{"formula": "β-FeNaO2", "case": "temp. 600 K", "xc": "r²SCAN+U", "median heat-carrier MFP [nm]": 18, "median group velocity of heat-carrying phonons [km/s]": 2.8, "median lifetime of the phonons responsible for heat conduction [ps]": 5.3}
{"formula": "Th3P4", "sg": "I-43d", "case": "at 600 K", "xc": "r²SCAN", "median heat-carrier MFP [nm]": 17, "median group velocity of heat-carrying phonons [km/s]": 2.2, "median lifetime of the phonons responsible for heat conduction [ps]": 8.7}
{"formula": "Pr2Sn2O7", "sg": "Fd-3m", "case": "at 300 K", "xc": "r²SCAN", "median heat-carrier MFP [nm]": 100, "median group velocity of heat-carrying phonons [km/s]": 3.4, "median lifetime of the phonons responsible for heat conduction [ps]": 29}
{"formula": "Sr3Ta6Si4O26", "sg": "P-62m", "case": "at 300 K", "xc": "r²SCAN", "median heat-carrier MFP [nm]": 1.7, "median group velocity of heat-carrying phonons [km/s]": 2.2, "median lifetime of the phonons responsible for heat conduction [ps]": 0.76}
{"formula": "HfSrGe2O7", "sg": "C2", "case": "temp. 600 K", "xc": "r²SCAN", "median heat-carrier MFP [nm]": 6.3, "median group velocity of heat-carrying phonons [km/s]": 2.7, "median lifetime of the phonons responsible for heat conduction [ps]": 2.0}
{"formula": "A15 Mo3Ge", "case": "temp. 600 K", "xc": "r²SCAN", "median heat-carrier MFP [nm]": 17, "median group velocity of heat-carrying phonons [km/s]": 2.8, "median lifetime of the phonons responsible for heat conduction [ps]": 7.5}
{"formula": "Pt2IrO6", "sg": "C2/m", "case": "at 300 K", "xc": "r²SCAN+rVV10", "median heat-carrier MFP [nm]": 150, "median group velocity of heat-carrying phonons [km/s]": 4.0, "median lifetime of the phonons responsible for heat conduction [ps]": 36}
{"formula": "RuBi2O6", "sg": "P4_2/mnm", "case": "temp. 300 K", "xc": "r²SCAN", "median heat-carrier MFP [nm]": 9.3, "median group velocity of heat-carrying phonons [km/s]": 2.3, "median lifetime of the phonons responsible for heat conduction [ps]": 4.2}
{"formula": "AlAuS2", "sg": "P6_3/mmc", "case": "temp. 600 K", "xc": "r²SCAN", "median heat-carrier MFP [nm]": 25, "median group velocity of heat-carrying phonons [km/s]": 3.4, "median lifetime of the phonons responsible for heat conduction [ps]": 7.8}
{"formula": "plattnerite (PbO2)", "case": "temp. 600 K", "xc": "r²SCAN", "median heat-carrier MFP [nm]": 12, "median group velocity of heat-carrying phonons [km/s]": 2.6, "median lifetime of the phonons responsible for heat conduction [ps]": 5.0}
{"formula": "I-WCu2Se4", "case": "temp. 300 K", "xc": "r²SCAN+rVV10", "median heat-carrier MFP [nm]": 50, "median group velocity of heat-carrying phonons [km/s]": 1.6, "median lifetime of the phonons responsible for heat conduction [ps]": 26}
{"formula": "AgBSe2", "sg": "P-1", "case": "temp. 300 K", "xc": "r²SCAN+rVV10", "median heat-carrier MFP [nm]": 18, "median group velocity of heat-carrying phonons [km/s]": 1.4, "median lifetime of the phonons responsible for heat conduction [ps]": 11}